Computed values

PET-OMat-S (machine-learned potential) gives a (11-20)-oriented surface of Zn3CdMgS5 (R3m) (film thickness 7.7 Å) a surface energy γ of 0.37 J/m2.

CHGNet 0.3.0 (machine-learned potential) gives a (010)-oriented surface of monoclinic hafnium dioxide (P21/c) (film thickness 10.3 Å) a surface energy γ of 1.84 J/m2.